DFT results

HfTi₂O₆ [Cm], neutral Ti vacancy defect (v_Ti) (site 1 of 2), 36-atom cell; r2SCAN meta-GGA; total spin moment per cell: 4 μB; max. atomic spin moment ms: 0.772 μB
BeSe [P3̄m1]; SOGGA11; harmonic mean of the directional hole effective masses: 0.487 m₀
Zn₃SeTe₂ [P6₃mc], (101̄0) slab, 3.6 Å film; HSE06 hybrid DFT; conduction band minimum below the vacuum level: 3.1 eV
RuPtO₄ [P2₁/c], (010) slab, 6.7 Å film; r2SCAN meta-GGA; γ_surf: 1.8 J/m²
Au₆AgIn₃ [P2₁/m], neutral In vacancy defect (v_In) (next to 1 Ag and 8 Au), 40-atom cell, from the pure elements; SevenNet-0 (machine-learned potential); E_form: 1.1 eV
Sc₃RhCo₂ [P4/mmm]; MACE-MPA-0 (machine-learned potential); heat of formation: -0.6 eV/atom
Pb₂Sn₂SSe₃ [P4mm], (110) slab, 9.0 Å film; DFT-LDA; conduction band minimum below the vacuum level: 4.0 eV
Ta₂WMo [P4mm]; DFT-LDA (remark: doubtful: it includes the strain energy of another functional's geometry); heat of formation: -0.1 eV/atom
HfZrNi₃ [Cmc2₁]; PET-OMat-S (machine-learned potential); bulk modulus B0: 154 GPa
AgIn₅S₄Se₄ [P4̄2m], As on the Se site (As_Se), 1 in 8; DFT (PBEsol) (remark: doubtful: the k-mesh, or the interpolation on it, may be too coarse); total spin moment per cell: 0.319 μB; max. atomic spin moment ms: 0.086 μB
ZnCr₂SnO₆ [R3], neutral O vacancy defect (v_O) (site 1 of 2), 40-atom cell; r2SCAN meta-GGA; total spin moment per cell: 24 μB; max. atomic spin moment ms: 2.640 μB
NiCr₂S₄ [C2/m]; DFT (PBEsol); net spin moment: 0.6 Bohr magnetons per atom